The (010) face of monoclinic Ti2Ni2GeSi (P21/m) (thickness t = 3.7 Å) was studied in DFT (PBEsol), where its work function Φ equals 4.5 eV.
Within r²SCAN+rVV10, a 2D form of monoclinic TiPtSe2Te2 (Pm) (number of layers: 1) (remark: doubtful) is found to have a work function Φ of 4.4 eV.
Within DFT-LDA, the (001) face of FeB-type TiSi (Pnma) (thickness t = 12.3 Å) is found to have a work function Φ of 4.3 eV.
Within DFT (PBE), a (110) film of LiZnN (about 10 Å thick, with Cu for the outermost Li) is found to have a work function Φ of 4.6 eV.